DFT results

crystal, symmetry, system, experiment, theory, result
alpha-Ga4GeO8, -, "selenium atom occupying an oxygen lattice site (next to 1 Ga and 2 Ge), 1 in 24", -, DFT (PBEsol), calculated width of the largest electronic gap close to E_F 1.842 eV; calculated gap between the highest occupied and lowest unoccupied levels 1.842 eV
cubic Ca2Nb2O7 (calcium pyroniobate), "Fd-3m, No. 227", "yttrium atom occupying a calcium lattice site, 1 in 8", undoped Ca2Nb2O7 (phase not stated): band gap = 4.3 eV (powder), hybrid DFT (HSE06), calculated width of the largest electronic gap close to E_F 2.621 eV; calculated gap between the highest occupied and lowest unoccupied levels 0.278 eV; total spin magnetic moment of the cell 1 μ_B; maximum local spin moment 0.332 μ_B
tetragonal GeSi6, "I41/amd, No. 141", -, -, hybrid DFT (HSE06), calculated width of the largest electronic gap close to E_F 1.077 eV; calculated gap between the highest occupied and lowest unoccupied levels 1.077 eV
SrPdF5, C2/c, "Ir substituting for Pd, 1 in 4", -, hybrid DFT (HSE06), calculated width of the largest electronic gap close to E_F 1.367 eV; calculated gap between the highest occupied and lowest unoccupied levels 1.367 eV; total spin magnetic moment of the cell 1 μ_B; maximum local spin moment 0.640 μ_B
tetragonal scandium gallium aluminum nitride Sc2GaAlN4, "I-4, No. 82", -, -, optB86b-vdW, calculated width of the largest electronic gap close to E_F 2.752 eV; calculated gap between the highest occupied and lowest unoccupied levels 2.752 eV
rhombohedral scandium cobalt chloride Sc7CoCl12, "R-3, No. 148", -, -, LC-ωPBE, calculated width of the largest electronic gap close to E_F 5.386 eV; calculated gap between the highest occupied and lowest unoccupied levels 5.386 eV
trigonal scandium gallium aluminum nitride Sc3GaAl2N6, "P-3m1, No. 164", "neutral aluminum-on-gallium antisite, 48-atom cell", -, M06-2X, calculated width of the largest electronic gap close to E_F 4.904 eV; calculated gap between the highest occupied and lowest unoccupied levels 4.904 eV
trigonal Ga7AlSe7S, "P3m1, No. 156", "neutral aluminum-on-gallium antisite (site 4 of 7), 48-atom cell", -, HSE06+D3(BJ), calculated width of the largest electronic gap close to E_F 1.730 eV; calculated gap between the highest occupied and lowest unoccupied levels 1.730 eV